Computed values

Formula	Symmetry	Case	Method	Remark	Result
monoclinic HfO2	P21/c	Sc on Hf's site, charge 0, spin 1/2, about C1 symmetry, nucleus: Sc with 7 O at 2.05 to 2.33 Å, part of the defect, 2.19 Å from the atom with the most spin	r²SCAN on HSE06 geometries	transition-metal guests' couplings missed their lab check; a lower, rearranged state exists	isotropic ⁴⁵Sc hyperfine coupling constant A_iso -13.5 MHz; anisotropic hyperfine constant b of ⁴⁵Sc (A∥ = a + 2b) -0.29 MHz
gaseous ZrCpF2	-	name: (cyclopentadienyl)difluorozirconium	binary-encounter-Bethe (BEB) theory on Hartree-Fock orbitals with an ωB97M-V threshold	not checked against measurements; Hartree-Fock's electronic state may differ from DFT's	maximum of the total ionization cross section σ_ion(E) for electron collisions 15.9 Å²; E(σ_max) for electron-impact ionization 84 eV
Si dangling bond (backed by three O) with added H near the interface of SiO2 on Si(001) (model 4)	-	d_int = 3.8 Å (in a-SiO2, from interface #1)	HISS	one site in one model; a lower structure may be missing; the same calculation in HSE06 missed its lab check	E_bind of H (isolated-atom reference, positive = stable against loss of the atom), same charge 0 with and without the atom 4.34 eV; hydrogen binding energy referenced to the free atom for a Fermi level at the silicon valence band edge (positive when bound) 2.89 eV; E_bind (isolated H atom reference, EF = EV + Eg/2 of Si, > 0 if bound) 3.59 eV; energy gained on binding a free hydrogen atom when the Fermi level lies at the conduction band minimum of silicon 4.30 eV
gaseous MoCl2Br	-	name: bromodichloromolybdenum	binary-encounter-Bethe (BEB) theory on Hartree-Fock orbitals with an ωB97M-V threshold	not checked against measurements; Hartree-Fock's electronic state may differ from DFT's	maximum of the total ionization cross section σ_ion(E) for electron collisions 13.8 Å²; E(σ_max) for electron-impact ionization 70 eV
tetragonal ZrO2	-	Si on the Zr site	r²SCAN	this charge state isn't settled	local magnetic moment on the Si atom in charge state +3, within its PAW sphere 0.00 Bohr magnetons
oxidation of the Si–Si bond in the silicon cluster model SiH(OH)2–SiH3 by aqueous peracetic acid	-	multistep oxidation in 1 M etchant with 3 extra explicit solvent waters	r²SCAN-D4/SMD//B3LYP-D4	this method missed its lab check	Gibbs energy change ΔG for forming the prereaction complex from the separated reactants at 25 °C 11.0 kJ mol⁻¹; ΔG of the adduct intermediate with respect to the separate reactants at 25 °C 42.5 kJ mol⁻¹; free energy of the second transition state (Si–O bond forming, Si–Si and O–O bonds breaking, hydrogen transfer) with respect to the isolated reactants at 25 °C 37.9 kJ mol⁻¹; free energy of the product complex with respect to the isolated reactants at 25 °C -533.6 kJ mol⁻¹
a-InGaZnO4 (cooling rate 270 K/ps)	-	O atom (bonded to 3 In; to 3 In and 1 Zn without the defect; 3.18 Å from the defect) at interstitial H (charge -1; as a hydroxyl; nearest metals Ga at 2.5 Å, In at 2.7 Å, Zn at 3.0 Å, In at 3.4 Å and In at 3.5 Å)	HSE06 on r²SCAN geometries	such values missed their lab check; a learned potential made the glass; it may ionize in a larger cell; metals trap two of the electrons, and in HSE06 such forms are almost never as stable as charge +1	C_Q(¹⁷O) 3.52 MHz
NiSi	Pnma	He trapped at a vacancy of Si	r²SCAN	not checked against measurements	log₁₀(N_vac/N_host) for a trapped He fraction of 0.5 at T = 100 °C -35.2; log₁₀(N_vac/N_host) for a trapped He fraction of 0.5 at T = 400 °C -19.9; log₁₀(N_vac/N_host) for a trapped He fraction of 0.5 at T = 800 °C -12.8
amorphous In-Ga-Zn-O (In:Ga:Zn = 2:1:2)	-	In atom (bonded to 5 O; 3.08 Å from the defect) at interstitial H (charge -1; as a hydroxyl; nearest metals Zn at 2.5 Å, In at 2.7 Å, Ga at 2.7 Å, Ga at 2.9 Å and Ga at 3.0 Å)	r²SCAN	such values missed their lab check, which had only other elements; a learned potential made the glass; it may ionize in a larger cell; metals trap two of the electrons, and in HSE06 such forms are almost never as stable as charge +1; includes a lasting rearrangement of the glass	quadrupole coupling constant C_Q of ¹¹⁵In 226 MHz; quadrupolar asymmetry 0.40
CH2NH(a) → CHNH(a) + H(a) on the Al-terminated (110) face of Al3Ti	-	-	rev-vdW-DF2	this method missed its lab check	activation energy from the adsorbed reactant 0.60 eV; TS energy vs. gas-phase reactant -0.98 eV
amorphous In-Ga-Zn-O (In:Ga:Zn = 1:1:4)	-	In atom (with a share of the trapped electrons; neighbours O at 2.10, 2.18, 2.23 and 2.26 Å; nearest metal In at 2.79 Å; 2.48 Å from the defect) at interstitial H (charge -1; as a hydroxyl; nearest metals In at 2.5 Å, Zn at 2.7 Å, Zn at 2.7 Å, Zn at 2.7 Å and Zn at 2.7 Å)	r²SCAN ΔSCF	not checked against measurements; a learned potential made the glass; metals trap two of the electrons, and in HSE06 such forms are almost never as stable as charge +1; includes a lasting rearrangement of the glass; without the cell's charged background, about 0.2 eV higher per unit of positive charge	In 3d binding energy relative to the average for indium in the defect-free film -0.32 eV
gaseous In(C5Me5)	-	-	ωB97M-V//PBE0-D3(BJ)	-	ground-state spin multiplicity 1
wurtzite AlN in which Ca replaces 4.17% of the cations and O replaces 4.17% of the anions	-	fully relaxed Al46Ca2N46O2 supercell, one special quasi-random structure	r²SCAN+rVV10	-	mass density 3.265 g cm⁻³; effective frequency of polar phonons polarized perpendicular to c 659 1/cm; ω_eff,∥ of the polar phonons (∥ c) 591 1/cm
(101) surface of α-cristobalite SiO2 with a single-silanol density of 4.9 nm⁻²	-	N atom (in C4H15HfN2O3Si; bonded to 2 C, Si and Hf) of the adsorbed product of the step Hf-O-H* + SiH(NMe2)3 → Hf-O-SiH(NMe2)2* + HNMe2 (earlier: HfCl4 binds at O-H and loses Cl as HCl, then H2O replaces the grafted group's Cl with OH, releasing HCl (three times)), adsorbate coverage of 0.61 per nm²	HSE06 ΔSCF on r²SCAN+rVV10 geometries	its lab check passed, but had no case like this; the product may have lower forms	N 1s binding energy (referenced to the vacuum level of the adsorbate-free surface, calibrated to one measured line) 404.92 eV
Si(100)-(2×1), with one NH2 and one H on each dimer, and every NH2 on the same side of the row	-	band of the Si-N stretch of NH2 bonded to Si (mixed with the motion of the slab's own bonds; 2 modes per cell) at the reacting site before the step N-H* + HfCl4 → N-HfCl3* + HCl, 1.2 nm² cell	r²SCAN+rVV10	-	mean bond length ⟨r⟩ of the stretching bonds 1.743 Å; bond-parallel Cartesian force constant k∥ between the two bonded atoms 19.9 eV/Å²; weight of the assigned motion in the band 74 %
β-Ga2O3	C2/m	F on the O site adjacent to Mg on the Ga site, lowest formation energy configuration for each q	DD-r²SCAN	not checked against measurements	relaxation volume ΔV_rel of the 0 charge state 3.3 Å3; rate of change of formation energy with (001) in-plane biaxial tensile strain at charge 0 -63 meV/%; strain coefficient of the formation energy for uniaxial stress along [100], tension positive, charge state q = 0 -12 meV/%